Calculated properties

## a regular As-As bond with added H near the interface of Al2O3 on As-terminated In0.5Ga0.5As(001), 1.2 Å into the In0.5Ga0.5As from interface 2, the lower As-terminated (001) face of In0.5Ga0.5As against Al2O3
r²SCAN results
remark: one site in one model; one charge is only metastable; the passivant doesn't stay bonded at the defect; includes a wider rearrangement of the stack; the same calculation in HSE06 missed its lab check
energy of the +2/+1 transition level relative to the valence-band edge of In0.5Ga0.5As: -1.67 eV
energy of the +1/0 transition level relative to the valence-band edge of In0.5Ga0.5As: 0.62 eV
energy of the +1/-1 transition level relative to the valence-band edge of In0.5Ga0.5As: 0.36 eV

## missing arsenic atom near the interface of In0.5Ga0.5As coherently grown on InP(001), In0.5Ga0.5As side of interface 1, d = 3.7 Å, NN = 2 Ga + 2 In
TASK results
remark: one site in one model; not converged with the cell's size; the same calculation in HSE06 missed its lab check
energy of the +1/-1 transition level relative to the valence-band edge of In0.5Ga0.5As: 0.67 eV